Simulation summary

According to r2SCAN+rVV10, V₅Se₈ (C2/m) has a largest atomic moment of 1.86 μB, a magnetisation of 0.41 T, a size of the spin polarisation at Fermi level of 100 % and a lead of parallel spins over the best other order of 12 meV per magnetic atom.

According to DFT-HSE06, CdAlSbS (R3m) has a calculated least direct gap of 1.05 eV.